Simulation summary

Cs2K2OAt2 (No. 139) by PBEsol => mean electron mass 0.28 m_e
CsRbPdH4 (No. 118) by optB86b-vdW => mean electron mass 1.09 m_e
Zn2GeSiAs4 (No. 121) by HSE06 => mean electron mass 0.16 m_e
stannite Ag2ZnSiS4 by r²SCAN => mean electron mass 0.23 m_e
Hf3TiRh4As4 (P-43m) by r²SCAN+rVV10 => mean electron mass 0.49 m_e
ZrHf2S2Se4 (No. 164) by r²SCAN => mean electron mass 0.51 m_e
SrMg2SbBi (No. 156) by MS-B86bl (remark: doubtful) => mean electron mass 0.09 m_e
Na2SrOsO6 (No. 225) by MN15-L => mean electron mass 0.72 m_e
GaSBr (No. 31) by r²SCAN+D3(BJ) => mean electron mass 0.36 m_e
CuGa3P2S2 (No. 115) by SG4 => mean electron mass 0.13 m_e
BaSbAsO6 (No. 149) by PBEsol => mean electron mass 0.43 m_e
FrK2F3 (No. 164) by SG4 => mean electron mass 0.41 m_e
La2SnSe4 (No. 12) by optB88-vdW => mean electron mass 0.53 m_e
InAl3AsSb3 (No. 160) by PBEsol => mean electron mass 0.05 m_e
CaLaPTe (No. 160) by MVS => mean electron mass 0.40 m_e
La4O2TeS3 (No. 8) by PBEsol => mean electron mass 0.53 m_e
KNaPbHgCl6 (No. 146) by vdW-DF2 (remark: doubtful) => mean electron mass 0.99 m_e
Ba4Si3O10 (I4/mmm) by SOGGA => mean electron mass 0.44 m_e
Al3BP3As (Pmm2) by LDA (remark: doubtful) => mean electron mass 0.31 m_e
ordered SrS0.25Se0.75 (No. 47) by WC (remark: doubtful) => mean electron mass 0.37 m_e
TiOsIrAl (No. 216) by HLE17 (remark: doubtful: the gap is so narrow that the bands may be inverted) => mean electron mass 0.30 m_e
ordered Sr0.5Ca0.5Se2 (No. 13) by PBEsol => mean electron mass 0.41 m_e
CaOCl (No. 12) by r²SCAN+D3(BJ) (remark: doubtful) => mean electron mass 1.28 m_e
YAuSe2 (No. 12) by mTASK => mean electron mass 0.34 m_e
Li3BiS4 (No. 121) by mBEEF => mean electron mass 0.89 m_e
CuMn2InTe4 (I-42m) by PBEsol => mean electron mass 0.65 m_e
Mg5S3SeTe (No. 160) by r²SCAN => mean electron mass 0.26 m_e
Ag2CdSnSe2S2 (Pm) by HSE06 (remark: doubtful: the gap is so narrow that the bands may be inverted) => mean electron mass 0.11 m_e
CdMg2Zn2STe4 (No. 8) by r²SCAN => mean electron mass 0.17 m_e
Na2YScTe4 (No. 10) by r²SCAN (remark: doubtful) => mean electron mass 0.60 m_e
Rb2AsOF5 (No. 107) by r²SCAN => mean electron mass 0.79 m_e
InGa4AsP4 (R3m) by r²SCAN => mean electron mass 0.16 m_e